Relaxed structures from a DFT study of hfac adsorbed on Cu(111)

They can include metastable forms and reference structures, such as a clean host or a free molecule. Learned potentials proposed many of the starting structures, and made any amorphous part.

A slab (C5Cu100F6HO2), relaxed in rev-vdW-DF2 with the first 50 atoms held:
114
Lattice="12.7551 0 0 -6.3776 11.0463 0 0 0 25" pbc="T T F"
Cu 1.275 0.736 6
Cu 3.826 0.736 6
Cu 6.378 0.736 6
Cu 8.929 0.736 6
Cu 11.48 0.736 6
Cu 0 2.946 6
Cu 2.551 2.946 6
Cu 5.102 2.946 6
Cu 7.653 2.946 6
Cu 10.204 2.946 6
Cu -1.276 5.155 6
Cu 1.275 5.155 6
Cu 3.826 5.155 6
Cu 6.378 5.155 6
Cu 8.929 5.155 6
Cu -2.551 7.364 6
Cu 0 7.364 6
Cu 2.551 7.364 6
Cu 5.102 7.364 6
Cu 7.653 7.364 6
Cu -3.827 9.573 6
Cu -1.276 9.573 6
Cu 1.275 9.573 6
Cu 3.826 9.573 6
Cu 6.378 9.573 6
Cu 0 0 8.083
Cu 2.551 0 8.083
Cu 5.102 0 8.083
Cu 7.653 0 8.083
Cu 10.204 0 8.083
Cu -1.276 2.209 8.083
Cu 1.276 2.209 8.083
Cu 3.826 2.209 8.083
Cu 6.378 2.209 8.083
Cu 8.929 2.209 8.083
Cu -2.551 4.418 8.083
Cu 0 4.418 8.083
Cu 2.551 4.418 8.083
Cu 5.102 4.418 8.083
Cu 7.653 4.418 8.083
Cu -3.827 6.628 8.083
Cu -1.276 6.628 8.083
Cu 1.275 6.628 8.083
Cu 3.826 6.628 8.083
Cu 6.378 6.628 8.083
Cu -5.102 8.837 8.083
Cu -2.551 8.837 8.083
Cu 0 8.837 8.083
Cu 2.551 8.837 8.083
Cu 5.102 8.837 8.083
Cu -0.006 1.476 10.137
Cu 7.655 1.478 10.142
Cu 10.201 1.476 10.148
Cu -1.282 3.685 10.149
Cu 1.266 3.685 10.139
Cu 8.927 3.684 10.146
Cu -2.556 5.891 10.143
Cu -0.005 5.892 10.148
Cu 2.549 5.891 10.149
Cu 5.102 5.892 10.149
Cu 7.653 5.891 10.144
Cu -1.281 8.1 10.144
Cu 1.275 8.099 10.149
Cu 6.376 8.1 10.149
Cu -0.001 10.31 10.14
Cu 2.551 10.311 10.148
Cu 5.1 10.313 10.146
Cu 2.564 1.466 10.166
Cu 5.093 1.468 10.176
Cu 3.829 3.68 10.154
Cu 6.374 3.678 10.156
Cu -3.826 8.119 10.174
Cu 3.825 8.101 10.151
Cu -5.091 10.301 10.171
Cu -2.561 10.321 10.201
Cu 6.422 0.722 12.179
Cu 8.937 0.739 12.215
Cu 11.466 0.743 12.209
Cu 1.232 0.761 12.176
Cu 7.659 2.948 12.209
Cu 10.198 2.95 12.214
Cu -0.017 2.955 12.212
Cu 2.516 2.98 12.175
Cu 5.116 2.981 12.222
Cu -1.28 5.152 12.214
Cu 1.265 5.164 12.211
Cu 3.821 5.168 12.21
Cu 6.377 5.16 12.215
Cu 8.925 5.152 12.209
Cu -2.541 7.34 12.193
Cu 7.636 7.344 12.2
Cu 0.005 7.356 12.213
Cu 2.55 7.364 12.214
Cu 5.093 7.362 12.212
Cu -1.229 9.551 12.182
Cu 1.292 9.565 12.215
Cu 3.82 9.574 12.212
Cu 6.347 9.571 12.199
Cu 3.817 0.744 12.278
Cu -3.857 9.555 12.293
O 4.256 1.446 14.14
O -3.403 9.886 14.227
C -3.935 10.406 15.249
C 3.647 1.518 15.253
F 6.516 9.806 15.264
F 3.217 3.848 15.415
C 2.756 0.601 15.822
F 7.951 8.252 15.816
C -5.058 9.57 15.91
C 3.911 2.838 16.011
F 5.218 3.164 15.97
H 2.288 0.862 16.767
F -5.247 9.872 17.212
F 3.531 2.794 17.305

A slab (C5Cu100F6HO2), relaxed in rev-vdW-DF2 with the first 50 atoms held:
114
Lattice="12.7551 0 0 -6.3776 11.0463 0 0 0 25" pbc="T T F"
Cu 1.275 0.736 6
Cu 3.826 0.736 6
Cu 6.378 0.736 6
Cu 8.929 0.736 6
Cu 11.48 0.736 6
Cu 0 2.946 6
Cu 2.551 2.946 6
Cu 5.102 2.946 6
Cu 7.653 2.946 6
Cu 10.204 2.946 6
Cu -1.276 5.155 6
Cu 1.275 5.155 6
Cu 3.826 5.155 6
Cu 6.378 5.155 6
Cu 8.929 5.155 6
Cu -2.551 7.364 6
Cu 0 7.364 6
Cu 2.551 7.364 6
Cu 5.102 7.364 6
Cu 7.653 7.364 6
Cu -3.827 9.573 6
Cu -1.276 9.573 6
Cu 1.275 9.573 6
Cu 3.826 9.573 6
Cu 6.378 9.573 6
Cu 0 0 8.083
Cu 2.551 0 8.083
Cu 5.102 0 8.083
Cu 7.653 0 8.083
Cu 10.204 0 8.083
Cu -1.276 2.209 8.083
Cu 1.276 2.209 8.083
Cu 3.826 2.209 8.083
Cu 6.378 2.209 8.083
Cu 8.929 2.209 8.083
Cu -2.551 4.418 8.083
Cu 0 4.418 8.083
Cu 2.551 4.418 8.083
Cu 5.102 4.418 8.083
Cu 7.653 4.418 8.083
Cu -3.827 6.628 8.083
Cu -1.276 6.628 8.083
Cu 1.275 6.628 8.083
Cu 3.826 6.628 8.083
Cu 6.378 6.628 8.083
Cu -5.102 8.837 8.083
Cu -2.551 8.837 8.083
Cu 0 8.837 8.083
Cu 2.551 8.837 8.083
Cu 5.102 8.837 8.083
Cu 0 1.473 10.146
Cu 2.55 1.471 10.146
Cu 5.099 1.471 10.148
Cu 7.65 1.473 10.148
Cu 10.202 1.475 10.148
Cu -1.277 3.682 10.149
Cu 1.276 3.68 10.143
Cu 3.826 3.681 10.138
Cu 6.374 3.68 10.143
Cu -2.553 5.893 10.149
Cu -0.002 5.893 10.149
Cu 7.651 5.893 10.149
Cu -3.83 8.104 10.147
Cu -1.277 8.104 10.146
Cu -5.101 10.309 10.143
Cu -2.553 10.312 10.147
Cu -0.006 10.31 10.144
Cu 2.548 10.309 10.144
Cu 5.101 10.309 10.143
Cu 8.927 3.682 10.15
Cu 2.548 5.909 10.173
Cu 5.101 5.91 10.173
Cu 1.291 8.095 10.176
Cu 3.826 8.089 10.205
Cu 6.36 8.095 10.177
Cu 1.277 0.744 12.211
Cu 3.823 0.736 12.213
Cu 6.368 0.743 12.214
Cu 8.921 0.752 12.213
Cu 11.479 0.753 12.211
Cu -0.007 2.941 12.207
Cu 2.546 2.936 12.207
Cu 5.099 2.936 12.21
Cu 7.652 2.942 12.211
Cu 10.2 2.949 12.213
Cu 1.254 5.13 12.191
Cu 3.823 5.112 12.183
Cu 6.391 5.128 12.19
Cu -1.286 5.152 12.21
Cu 8.932 5.152 12.212
Cu -2.554 7.367 12.216
Cu -0.032 7.365 12.196
Cu 7.68 7.364 12.198
Cu -3.827 9.58 12.209
Cu -1.284 9.579 12.21
Cu 1.257 9.606 12.19
Cu 3.823 9.626 12.187
Cu 6.387 9.611 12.188
Cu 2.536 7.352 12.302
Cu 5.102 7.352 12.303
O 2.463 7.511 14.292
O 5.424 7.458 14.275
F 0.986 5.101 15.244
C 2.69 6.758 15.282
C 5.171 6.768 15.305
F 6.966 5.214 15.364
C 3.927 6.377 15.818
C 1.417 6.188 15.954
C 6.437 6.274 16.045
F 0.419 7.09 15.953
F 7.38 7.234 16.091
H 3.921 5.771 16.721
F 1.616 5.782 17.226
F 6.197 5.861 17.308

A slab (C5Cu100F6HO2), relaxed in rev-vdW-DF2 with the first 50 atoms held:
114
Lattice="12.7551 0 0 -6.3776 11.0463 0 0 0 25" pbc="T T F"
Cu 1.275 0.736 6
Cu 3.826 0.736 6
Cu 6.378 0.736 6
Cu 8.929 0.736 6
Cu 11.48 0.736 6
Cu 0 2.946 6
Cu 2.551 2.946 6
Cu 5.102 2.946 6
Cu 7.653 2.946 6
Cu 10.204 2.946 6
Cu -1.276 5.155 6
Cu 1.275 5.155 6
Cu 3.826 5.155 6
Cu 6.378 5.155 6
Cu 8.929 5.155 6
Cu -2.551 7.364 6
Cu 0 7.364 6
Cu 2.551 7.364 6
Cu 5.102 7.364 6
Cu 7.653 7.364 6
Cu -3.827 9.573 6
Cu -1.276 9.573 6
Cu 1.275 9.573 6
Cu 3.826 9.573 6
Cu 6.378 9.573 6
Cu 0 0 8.083
Cu 2.551 0 8.083
Cu 5.102 0 8.083
Cu 7.653 0 8.083
Cu 10.204 0 8.083
Cu -1.276 2.209 8.083
Cu 1.276 2.209 8.083
Cu 3.826 2.209 8.083
Cu 6.378 2.209 8.083
Cu 8.929 2.209 8.083
Cu -2.551 4.418 8.083
Cu 0 4.418 8.083
Cu 2.551 4.418 8.083
Cu 5.102 4.418 8.083
Cu 7.653 4.418 8.083
Cu -3.827 6.628 8.083
Cu -1.276 6.628 8.083
Cu 1.275 6.628 8.083
Cu 3.826 6.628 8.083
Cu 6.378 6.628 8.083
Cu -5.102 8.837 8.083
Cu -2.551 8.837 8.083
Cu 0 8.837 8.083
Cu 2.551 8.837 8.083
Cu 5.102 8.837 8.083
Cu 5.106 1.476 10.138
Cu 7.652 1.476 10.148
Cu 10.196 1.479 10.14
Cu 3.832 3.685 10.136
Cu 6.381 3.685 10.145
Cu 8.928 3.686 10.146
Cu -2.554 5.891 10.146
Cu 2.55 5.89 10.146
Cu 5.104 5.891 10.145
Cu 7.656 5.891 10.145
Cu -1.277 8.098 10.15
Cu 3.823 8.097 10.147
Cu 6.379 8.094 10.138
Cu -0.002 10.311 10.147
Cu 2.546 10.309 10.149
Cu 5.096 10.307 10.132
Cu 0.007 1.473 10.184
Cu 2.537 1.466 10.169
Cu -1.265 3.672 10.174
Cu 1.265 3.675 10.167
Cu -0.003 5.892 10.15
Cu -3.831 8.119 10.177
Cu 1.273 8.1 10.151
Cu -5.098 10.322 10.191
Cu -2.563 10.304 10.169
Cu 6.384 0.738 12.212
Cu 8.908 0.735 12.215
Cu 11.419 0.706 12.166
Cu 3.876 0.765 12.175
Cu 7.649 2.949 12.213
Cu 10.179 2.944 12.207
Cu 2.598 2.983 12.174
Cu 5.119 2.959 12.21
Cu -1.286 5.167 12.216
Cu 1.277 5.173 12.205
Cu 3.83 5.166 12.209
Cu 6.376 5.153 12.211
Cu 8.923 5.154 12.213
Cu -2.546 7.349 12.213
Cu 7.634 7.343 12.203
Cu -0.001 7.364 12.216
Cu 2.545 7.364 12.213
Cu 5.088 7.352 12.209
Cu 6.321 9.54 12.167
Cu -1.257 9.566 12.203
Cu 1.272 9.571 12.215
Cu 3.802 9.561 12.215
Cu 1.262 0.726 12.265
Cu -0.035 2.982 12.277
Cu -3.821 9.526 12.287
O 0.693 1.888 14.02
O -4.189 10.535 14.086
C 0.381 1.501 15.194
C -4.766 10.413 15.21
F 10.911 2.297 15.424
F 7.398 8.119 15.378
C 0.779 0.316 15.821
F -0.228 3.727 15.781
F -3.272 8.642 15.775
C -0.591 2.437 15.937
C -4.543 9.063 15.925
H 0.405 0.11 16.82
F -4.814 9.12 17.246
F -0.66 2.179 17.26
